hybrid DFT (HSE06) gives a near-interface oxygen vacancy in the a-Al₂O₃/ZnO(112̄0) stack (layer: amorphous Al₂O₃, distance from interface 2: 3.5 Å, bonded atoms: 3 Al) (remark: one site in one model; one charge is only metastable; not converged with the cell's size; this method missed its lab check; includes rebonding) a vertical CTL from q = 0 to q = +1 with respect to the ZnO VBM of 1.54 eV, an energy gained by relaxing the defect in charge state +1 from the geometry of charge state 0 of 1.68 eV and an offset ΔQ of the potential energy minima in the configuration coordinate diagram, +1/0 of 7.4 amu^½ Å.